Relaxed structures from a DFT study of these cases, among others:
- the reaction 1/2 O2(g) → O(surface) on diamond(111), with one H on each top C atom, after adsorbing 1.1 O per nm²
- the reaction O(g) → O(surface) on diamond(111), with one H on each top C atom, after adsorbing 1.1 O per nm²
- the reaction H2O(g) → O(surface) + H2(g) on diamond(111), with one H on each top C atom, after adsorbing 1.1 O per nm²
- the removal of one surface atom as CO(g) on diamond(111), with one H on each top C atom, after adsorbing 1.1 O per nm²
- the removal of one surface atom as CH(g) on diamond(111), with one H on each top C atom
- the reaction 1/2 O2(g) → O(surface) on diamond(111), with one H on each top C atom, after adsorbing 2.3 O per nm²
- the reaction O(g) → O(surface) on diamond(111), with one H on each top C atom, after adsorbing 2.3 O per nm²
- the reaction H2O(g) → O(surface) + H2(g) on diamond(111), with one H on each top C atom, after adsorbing 2.3 O per nm²

They can include metastable forms and reference structures, such as a clean host or a free molecule. Learned potentials proposed many of the starting structures, and made any amorphous part.

The surface at one coverage (C96H32O), relaxed in r2SCAN+rVV10 with the first 48 atoms held:
129
Lattice="10.0616 0 0 -5.0308 8.7136 0 0 0 26" pbc="T T F"
H 1.258 0.726 2
H 3.773 0.726 2
H 6.288 0.726 2
H 8.804 0.726 2
H 0 2.905 2
H 2.515 2.905 2
H 5.031 2.905 2
H 7.546 2.905 2
H -1.258 5.083 2
H 1.258 5.083 2
H 3.773 5.083 2
H 6.288 5.083 2
H -2.515 7.261 2
H 0 7.261 2
H 2.515 7.261 2
H 5.031 7.261 2
C 1.258 0.726 3.101
C 3.773 0.726 3.101
C 6.288 0.726 3.101
C 8.804 0.726 3.101
C 0 2.905 3.101
C 2.515 2.905 3.101
C 5.031 2.905 3.101
C 7.546 2.905 3.101
C -1.258 5.083 3.101
C 1.258 5.083 3.101
C 3.773 5.083 3.101
C 6.288 5.083 3.101
C -2.515 7.261 3.101
C 0 7.261 3.101
C 2.515 7.261 3.101
C 5.031 7.261 3.101
C 0 0 3.615
C 2.515 0 3.615
C 5.031 0 3.615
C 7.546 0 3.615
C -1.258 2.178 3.615
C 1.258 2.178 3.615
C 3.773 2.178 3.615
C 6.288 2.178 3.615
C -2.515 4.357 3.615
C 0 4.357 3.615
C 2.515 4.357 3.615
C 5.031 4.357 3.615
C -3.773 6.535 3.615
C -1.258 6.535 3.615
C 1.258 6.535 3.615
C 3.773 6.535 3.615
C 0 0 5.157
C 2.515 0 5.156
C 5.031 0 5.155
C 7.546 0 5.155
C -1.258 2.178 5.156
C 1.258 2.178 5.156
C 3.773 2.178 5.156
C 6.289 2.178 5.155
C -2.516 4.357 5.155
C 0 4.357 5.155
C 2.516 4.357 5.155
C 5.031 4.357 5.155
C -3.773 6.536 5.157
C -1.258 6.535 5.155
C 1.258 6.535 5.155
C 3.773 6.535 5.155
C 0.002 1.451 5.67
C 2.514 1.451 5.67
C 5.031 1.452 5.667
C 7.546 1.452 5.667
C -1.258 3.631 5.666
C 1.258 3.631 5.667
C 3.773 3.631 5.666
C 6.289 3.631 5.667
C -2.515 5.809 5.667
C 0 5.809 5.667
C 2.515 5.809 5.667
C 5.031 5.809 5.667
C -3.773 7.99 5.671
C -1.258 7.987 5.668
C 1.258 7.987 5.667
C 3.773 7.987 5.668
C -0.004 1.451 7.22
C 2.519 1.451 7.22
C 5.031 1.452 7.214
C 7.546 1.452 7.214
C -1.26 3.631 7.213
C 1.258 3.633 7.214
C 3.775 3.631 7.213
C 6.289 3.631 7.214
C -2.516 5.809 7.214
C 0 5.809 7.215
C 2.516 5.809 7.215
C 5.031 5.809 7.214
C -3.773 7.983 7.22
C -1.257 7.986 7.215
C 1.258 7.987 7.215
C 3.773 7.986 7.215
C 1.258 0.721 7.721
C 3.778 0.724 7.706
C 6.288 0.726 7.702
C 8.8 0.724 7.706
C -0.001 2.908 7.7
C 2.517 2.908 7.701
C 5.031 2.904 7.701
C 7.546 2.904 7.701
C -1.258 5.083 7.701
C 1.258 5.084 7.702
C 3.774 5.083 7.701
C 6.288 5.083 7.702
C -2.512 7.258 7.707
C 0 7.261 7.702
C 2.515 7.261 7.702
C 5.028 7.258 7.707
H 3.781 0.722 8.806
H 6.288 0.727 8.806
H 8.796 0.722 8.806
H -0.021 2.932 8.806
H 2.536 2.932 8.806
H 5.031 2.904 8.806
H 7.546 2.904 8.806
H -1.26 5.083 8.806
H 1.258 5.084 8.806
H 3.775 5.083 8.806
H 6.288 5.085 8.806
H -2.512 7.256 8.806
H -0.001 7.262 8.806
H 2.516 7.262 8.806
H 5.027 7.256 8.806
O 1.258 0.636 9.155
H 1.253 1.532 9.505

The surface at one coverage (C96H32O2), relaxed in r2SCAN+rVV10 with the first 48 atoms held:
130
Lattice="10.0616 0 0 -5.0308 8.7136 0 0 0 26" pbc="T T F"
H 1.258 0.726 2
H 3.773 0.726 2
H 6.288 0.726 2
H 8.804 0.726 2
H 0 2.905 2
H 2.515 2.905 2
H 5.031 2.905 2
H 7.546 2.905 2
H -1.258 5.083 2
H 1.258 5.083 2
H 3.773 5.083 2
H 6.288 5.083 2
H -2.515 7.261 2
H 0 7.261 2
H 2.515 7.261 2
H 5.031 7.261 2
C 1.258 0.726 3.101
C 3.773 0.726 3.101
C 6.288 0.726 3.101
C 8.804 0.726 3.101
C 0 2.905 3.101
C 2.515 2.905 3.101
C 5.031 2.905 3.101
C 7.546 2.905 3.101
C -1.258 5.083 3.101
C 1.258 5.083 3.101
C 3.773 5.083 3.101
C 6.288 5.083 3.101
C -2.515 7.261 3.101
C 0 7.261 3.101
C 2.515 7.261 3.101
C 5.031 7.261 3.101
C 0 0 3.615
C 2.515 0 3.615
C 5.031 0 3.615
C 7.546 0 3.615
C -1.258 2.178 3.615
C 1.258 2.178 3.615
C 3.773 2.178 3.615
C 6.288 2.178 3.615
C -2.515 4.357 3.615
C 0 4.357 3.615
C 2.515 4.357 3.615
C 5.031 4.357 3.615
C -3.773 6.535 3.615
C -1.258 6.535 3.615
C 1.258 6.535 3.615
C 3.773 6.535 3.615
C 0 0 5.159
C 2.515 0 5.155
C 5.031 0 5.155
C 7.547 0 5.155
C -1.257 2.178 5.158
C 1.258 2.178 5.159
C 3.773 2.178 5.156
C 6.289 2.178 5.154
C -2.516 4.357 5.154
C 0 4.357 5.156
C 2.515 4.357 5.156
C 5.031 4.357 5.154
C -3.774 6.536 5.155
C -1.258 6.536 5.154
C 1.258 6.536 5.155
C 3.774 6.535 5.155
C 0.003 1.453 5.676
C 2.514 1.451 5.67
C 5.031 1.452 5.667
C 7.546 1.452 5.668
C -1.257 3.631 5.667
C 1.256 3.63 5.67
C 3.773 3.63 5.667
C 6.288 3.631 5.666
C -2.516 5.809 5.665
C 0 5.81 5.666
C 2.516 5.809 5.666
C 5.031 5.808 5.666
C -3.773 7.989 5.669
C -1.257 7.987 5.667
C 1.258 7.988 5.667
C 3.773 7.988 5.668
C -0.002 1.447 7.235
C 2.519 1.45 7.218
C 5.031 1.452 7.213
C 7.545 1.451 7.214
C -1.264 3.633 7.215
C 1.261 3.632 7.221
C 3.774 3.63 7.213
C 6.287 3.63 7.212
C -2.518 5.81 7.21
C 0 5.812 7.213
C 2.518 5.81 7.212
C 5.031 5.809 7.213
C -3.772 7.982 7.214
C -1.258 7.987 7.214
C 1.258 7.988 7.214
C 3.773 7.986 7.214
C 1.265 0.713 7.733
C 3.777 0.725 7.705
C 6.288 0.726 7.702
C 8.796 0.721 7.713
C -0.005 2.909 7.714
C 2.52 2.903 7.707
C 5.031 2.904 7.701
C 7.54 2.903 7.704
C -1.26 5.088 7.698
C 1.259 5.089 7.7
C 3.774 5.082 7.7
C 6.288 5.082 7.7
C -2.513 7.258 7.703
C 0 7.263 7.701
C 2.516 7.261 7.701
C 5.029 7.258 7.704
H 3.773 0.725 8.804
H 6.287 0.727 8.806
H 8.78 0.71 8.81
H 2.536 2.905 8.806
H 5.03 2.904 8.805
H 7.537 2.903 8.804
H -1.284 5.113 8.803
H 1.282 5.118 8.805
H 3.774 5.083 8.805
H 6.29 5.084 8.804
H -2.517 7.257 8.802
H -0.002 7.264 8.806
H 2.518 7.261 8.805
H 5.034 7.26 8.803
O 1.299 0.615 9.157
O -0.032 2.869 9.164
H 0.923 1.441 9.501
H 0.033 3.773 9.489

The surface at one coverage (C96H32O8), relaxed in r2SCAN+rVV10 with the first 48 atoms held:
136
Lattice="10.0616 0 0 -5.0308 8.7136 0 0 0 26" pbc="T T F"
H 1.258 0.726 2
H 3.773 0.726 2
H 6.288 0.726 2
H 8.804 0.726 2
H 0 2.905 2
H 2.515 2.905 2
H 5.031 2.905 2
H 7.546 2.905 2
H -1.258 5.083 2
H 1.258 5.083 2
H 3.773 5.083 2
H 6.288 5.083 2
H -2.515 7.261 2
H 0 7.261 2
H 2.515 7.261 2
H 5.031 7.261 2
C 1.258 0.726 3.101
C 3.773 0.726 3.101
C 6.288 0.726 3.101
C 8.804 0.726 3.101
C 0 2.905 3.101
C 2.515 2.905 3.101
C 5.031 2.905 3.101
C 7.546 2.905 3.101
C -1.258 5.083 3.101
C 1.258 5.083 3.101
C 3.773 5.083 3.101
C 6.288 5.083 3.101
C -2.515 7.261 3.101
C 0 7.261 3.101
C 2.515 7.261 3.101
C 5.031 7.261 3.101
C 0 0 3.615
C 2.515 0 3.615
C 5.031 0 3.615
C 7.546 0 3.615
C -1.258 2.178 3.615
C 1.258 2.178 3.615
C 3.773 2.178 3.615
C 6.288 2.178 3.615
C -2.515 4.357 3.615
C 0 4.357 3.615
C 2.515 4.357 3.615
C 5.031 4.357 3.615
C -3.773 6.535 3.615
C -1.258 6.535 3.615
C 1.258 6.535 3.615
C 3.773 6.535 3.615
C 0 0 5.155
C 2.515 0 5.155
C 5.031 0 5.155
C 7.546 0 5.155
C -1.257 2.178 5.155
C 1.258 2.179 5.155
C 3.773 2.178 5.155
C 6.288 2.178 5.155
C -2.516 4.357 5.155
C 0 4.357 5.155
C 2.516 4.357 5.155
C 5.031 4.357 5.155
C -3.773 6.535 5.155
C -1.258 6.535 5.155
C 1.258 6.535 5.155
C 3.773 6.535 5.155
C 0.002 1.451 5.667
C 2.515 1.45 5.669
C 5.029 1.453 5.669
C 7.546 1.455 5.667
C -1.26 3.631 5.669
C 1.258 3.633 5.667
C 3.775 3.63 5.667
C 6.288 3.629 5.669
C -2.513 5.808 5.667
C 0 5.807 5.669
C 2.514 5.81 5.669
C 5.031 5.811 5.667
C -3.775 7.988 5.669
C -1.258 7.99 5.667
C 1.26 7.986 5.667
C 3.773 7.986 5.669
C 7.548 1.449 7.21
C -0.002 1.455 7.21
C 2.515 1.457 7.217
C 5.035 1.45 7.217
C -1.254 3.629 7.217
C 1.259 3.628 7.21
C 3.771 3.633 7.21
C 6.289 3.635 7.217
C -2.517 5.812 7.21
C 0 5.814 7.217
C 2.519 5.807 7.217
C 5.032 5.806 7.21
C -3.769 7.985 7.217
C -1.256 7.985 7.21
C 1.256 7.99 7.21
C 3.773 7.992 7.217
C 1.253 0.733 7.716
C 3.777 0.719 7.716
C 6.293 0.725 7.707
C 8.805 0.731 7.707
C 0.004 2.904 7.707
C 2.517 2.909 7.707
C 5.026 2.911 7.716
C 7.55 2.897 7.716
C -1.262 5.09 7.716
C 1.261 5.076 7.716
C 3.778 5.082 7.707
C 6.29 5.087 7.707
C -2.511 7.26 7.707
C 0.001 7.266 7.707
C 2.511 7.268 7.716
C 5.034 7.254 7.716
H 6.309 0.704 8.799
H 8.795 0.755 8.799
H 0.02 2.882 8.799
H 2.506 2.933 8.799
H 3.793 5.061 8.799
H 6.279 5.112 8.799
H -2.495 7.239 8.799
H -0.009 7.29 8.799
O 3.778 0.662 9.157
O 1.204 0.762 9.157
O 7.551 2.84 9.157
O 4.977 2.941 9.157
O 1.262 5.018 9.157
O -1.311 5.119 9.157
O 5.035 7.197 9.157
O 2.462 7.298 9.157
H 2.148 0.714 9.447
H 4.208 1.503 9.447
H 5.921 2.893 9.447
H -2.081 3.682 9.447
H -0.367 5.071 9.447
H 1.693 5.86 9.447
H 3.406 7.249 9.447
H -4.596 8.038 9.447

The surface at one coverage (C96H32O16), relaxed in r2SCAN+rVV10 with the first 48 atoms held:
144
Lattice="10.0616 0 0 -5.0308 8.7136 0 0 0 26" pbc="T T F"
H 1.258 0.726 2
H 3.773 0.726 2
H 6.288 0.726 2
H 8.804 0.726 2
H 0 2.905 2
H 2.515 2.905 2
H 5.031 2.905 2
H 7.546 2.905 2
H -1.258 5.083 2
H 1.258 5.083 2
H 3.773 5.083 2
H 6.288 5.083 2
H -2.515 7.261 2
H 0 7.261 2
H 2.515 7.261 2
H 5.031 7.261 2
C 1.258 0.726 3.101
C 3.773 0.726 3.101
C 6.288 0.726 3.101
C 8.804 0.726 3.101
C 0 2.905 3.101
C 2.515 2.905 3.101
C 5.031 2.905 3.101
C 7.546 2.905 3.101
C -1.258 5.083 3.101
C 1.258 5.083 3.101
C 3.773 5.083 3.101
C 6.288 5.083 3.101
C -2.515 7.261 3.101
C 0 7.261 3.101
C 2.515 7.261 3.101
C 5.031 7.261 3.101
C 0 0 3.615
C 2.515 0 3.615
C 5.031 0 3.615
C 7.546 0 3.615
C -1.258 2.178 3.615
C 1.258 2.178 3.615
C 3.773 2.178 3.615
C 6.288 2.178 3.615
C -2.515 4.357 3.615
C 0 4.357 3.615
C 2.515 4.357 3.615
C 5.031 4.357 3.615
C -3.773 6.535 3.615
C -1.258 6.535 3.615
C 1.258 6.535 3.615
C 3.773 6.535 3.615
C 0 0 5.155
C 2.516 0 5.155
C 5.031 0 5.155
C 7.547 0 5.155
C -1.258 2.178 5.155
C 1.257 2.178 5.155
C 3.773 2.178 5.155
C 6.288 2.178 5.155
C -2.515 4.357 5.155
C 0 4.357 5.155
C 2.516 4.357 5.155
C 5.031 4.357 5.155
C -3.774 6.535 5.155
C -1.258 6.535 5.155
C 1.257 6.535 5.155
C 3.773 6.535 5.155
C -0.001 1.452 5.668
C 2.514 1.452 5.668
C 5.03 1.452 5.668
C 7.545 1.452 5.668
C -1.257 3.63 5.668
C 1.259 3.63 5.668
C 3.774 3.63 5.668
C 6.29 3.63 5.668
C -2.517 5.809 5.668
C -0.001 5.809 5.668
C 2.514 5.809 5.668
C 5.03 5.809 5.668
C -3.772 7.987 5.668
C -1.257 7.987 5.668
C 1.259 7.987 5.668
C 3.774 7.987 5.668
C -0.003 1.448 7.21
C 2.513 1.448 7.21
C 5.028 1.448 7.21
C 7.543 1.448 7.21
C -1.255 3.627 7.21
C 1.26 3.627 7.21
C 3.776 3.627 7.21
C 6.291 3.627 7.21
C -2.518 5.805 7.21
C -0.003 5.805 7.21
C 2.512 5.805 7.21
C 5.028 5.805 7.21
C -3.77 7.983 7.21
C -1.255 7.983 7.21
C 1.26 7.983 7.21
C 3.776 7.983 7.21
C 1.251 0.719 7.724
C 3.767 0.719 7.724
C 6.282 0.719 7.724
C 8.797 0.719 7.724
C 0.006 2.897 7.724
C 2.522 2.897 7.724
C 5.037 2.897 7.724
C 7.552 2.897 7.724
C -1.264 5.076 7.724
C 1.251 5.076 7.724
C 3.767 5.076 7.724
C 6.282 5.076 7.724
C -2.509 7.254 7.724
C 0.006 7.254 7.724
C 2.522 7.254 7.724
C 5.037 7.254 7.724
O 1.234 0.672 9.14
O 3.749 0.672 9.14
O 6.264 0.672 9.14
O 8.78 0.672 9.14
O 0.024 2.85 9.14
O 2.539 2.85 9.14
O 5.055 2.85 9.14
O 7.57 2.85 9.14
O -1.282 5.029 9.14
O 1.234 5.029 9.14
O 3.749 5.029 9.14
O 6.264 5.029 9.14
O -2.492 7.207 9.14
O 0.024 7.207 9.14
O 2.539 7.207 9.14
O 5.054 7.207 9.14
H 0.808 1.523 9.424
H 3.323 1.523 9.424
H 5.838 1.523 9.424
H 8.354 1.523 9.424
H -2.065 3.701 9.424
H 0.45 3.701 9.424
H 2.965 3.701 9.424
H 5.481 3.701 9.423
H -1.708 5.88 9.424
H 0.808 5.88 9.424
H 3.323 5.88 9.424
H 5.838 5.88 9.424
H -4.581 8.058 9.424
H -2.065 8.058 9.424
H 0.45 8.058 9.424
H 2.965 8.058 9.424
